DFT results

With optB86b-vdW, we obtain for the HfSSe-on-HfSe2 bilayer, AbC AbC stacked, with the HfSSe layer ordered S-Hf-Se upward (stacking listed bottom to top, anions in uppercase, layers strained to a common in-plane lattice constant) (remark: not checked against measurements; sensitive to the choice of valence shells) a van der Waals gap (distance between facing atomic planes) of 2.996 Å.
With DFT-LDA, we obtain for a parallel bilayer of MgBr2 on ZrSe2 in AbC AbC stacking (sites lettered from the bottom, anions in capitals, strained to a common lattice) (remark: not checked against measurements) a van der Waals gap (distance between facing atomic planes) of 3.016 Å, a change in electrostatic potential from the bottom vacuum to the top vacuum of 179.1 mV, an interlayer C-mode frequency (rigid-layer approximation) of 17.2 cm-1 and a LB mode frequency (rigid-layer approximation) of 33.4 cm-1.
With DFT-LDA, we obtain for a bilayer of boron phosphide on WSSe (S-W-Se from the bottom) in AbA Bc stacking (stacking listed bottom to top, anions in uppercase, layers strained to a common in-plane lattice constant) (remark: not checked against measurements) a van der Waals gap (distance between facing atomic planes) of 3.254 Å, a change in electrostatic potential from the bottom vacuum to the top vacuum of 757.8 mV, an interlayer C-mode frequency (rigid-layer approximation) of 32.4 cm-1 and a LB mode frequency (rigid-layer approximation) of 57.5 cm-1.
Calculations on the SnSSe-on-ZrS2 bilayer, AbC AbC stacked, with the SnSSe layer ordered S-Sn-Se upward (stacking listed bottom to top, anions in uppercase, layers strained to a common in-plane lattice constant) with rev-vdW-DF2 (remark: not checked against measurements; sensitive to the choice of valence shells) yield a van der Waals gap (distance between facing atomic planes) of 2.897 Å.
With r²SCAN+rVV10, we obtain for a bilayer of α-In2Se3-type Ga2Te3 (fourfold side down) on α-In2Se3-type Ga2Te3 (fourfold side up) in AcBbA BaAcB stacking (stacking order: bottom → top, anions: uppercase) (remark: not checked against measurements; a layer's own planes slip at some shifts, so it may keep its form only by symmetry) a van der Waals gap (distance between facing atomic planes) of 3.558 Å, an interlayer C-mode frequency (rigid-layer approximation) of 10.2 cm-1 and a LB mode frequency (rigid-layer approximation) of 18.8 cm-1.
With r²SCAN+rVV10, we obtain for a parallel bilayer of CdI2-type ZnCl2 in AbC AbC stacking (stacking order: bottom → top, anions: uppercase) a van der Waals gap (distance between facing atomic planes) of 3.095 Å and a LB mode frequency (rigid-layer approximation) of 36.4 cm-1.
Calculations on a bilayer of SnSSe (Se-Sn-S from the bottom) on SnS2 in AbC AcB stacking (sites lettered from the bottom, anions in capitals, strained to a common lattice) with DFT-LDA (remark: not checked against measurements) yield a van der Waals gap (distance between facing atomic planes) of 2.773 Å, a change in electrostatic potential from the bottom vacuum to the top vacuum of -157.5 mV, an interlayer C-mode frequency (rigid-layer approximation) of 23.3 cm-1 and a LB mode frequency (rigid-layer approximation) of 32.7 cm-1.
Calculations on a parallel bilayer of CaI2 in AbC BcA stacking (sites lettered from the bottom, anions in capitals) with r²SCAN+rVV10 yield a van der Waals gap (distance between facing atomic planes) of 3.500 Å, an interlayer C-mode frequency (rigid-layer approximation) of 11.7 cm-1 and a LB mode frequency (rigid-layer approximation) of 23.8 cm-1.
With rev-vdW-DF2, we obtain for a parallel bilayer of GaSe-type InS in AbbA BccB stacking (stacking order: bottom → top, anions: uppercase) (remark: not checked against measurements) a van der Waals gap (distance between facing atomic planes) of 2.937 Å, a change in electrostatic potential from the bottom vacuum to the top vacuum of 9.6 mV, an interlayer C-mode frequency (rigid-layer approximation) of 15.2 cm-1, a LB mode frequency (rigid-layer approximation) of 26.4 cm-1 and a site-averaged interlayer electrostatic potential difference φ_upper − φ_lower of 9.6 mV.
With rev-vdW-DF2, we obtain for an antiparallel MgBr2 homobilayer with the stacking sequence AbC AcB (stacking order: bottom → top, anions: uppercase) (remark: not checked against measurements; sensitive to the choice of valence shells) a van der Waals gap (distance between facing atomic planes) of 3.261 Å.
Calculations on bilayer GaSe-structure In2SSe in AbbA BccB stacking with S faces meeting at the interface (Se-In-In-S below, S-In-In-Se above) (stacking order: bottom → top, anions: uppercase) with DFT-LDA (remark: not checked against measurements) yield a van der Waals gap (distance between facing atomic planes) of 2.748 Å, a change in electrostatic potential from the bottom vacuum to the top vacuum of 28.4 mV, an interlayer C-mode frequency (rigid-layer approximation) of 16.8 cm-1, a LB mode frequency (rigid-layer approximation) of 26.5 cm-1 and a site-averaged interlayer electrostatic potential difference φ_upper − φ_lower of 26.1 mV.
With DFT-LDA, we obtain for a bilayer of MoSSe (S-Mo-Se from the bottom) on MoSSe (Se-Mo-S from the bottom) in AbA BcB stacking (under a vertical pressure of 8 GPa, sites lettered from the bottom, anions in capitals) (remark: not checked against measurements) a van der Waals gap (distance between facing atomic planes) of 2.419 Å, a change in electrostatic potential from the bottom vacuum to the top vacuum of -182.6 mV, an interlayer C-mode frequency (rigid-layer approximation) of 39.9 cm-1, a LB mode frequency (rigid-layer approximation) of 69.1 cm-1, a valence band splitting at the K point (top two bands) of 200 meV and a site-averaged interlayer electrostatic potential difference φ_upper − φ_lower of -178.0 mV.